First-principles data

With PET-OMat-S (machine-learned potential), we obtain for tetragonal Ca2Pb3Sb2Sn (space group No. 115) (remark: doubtful: the cell and its end members may not have kept one structure) an energy of mixing from Ca2Pb3Sn3 and Ca2Pb3Sb3 in the P-4m2 structure of -0.401 meV/atom.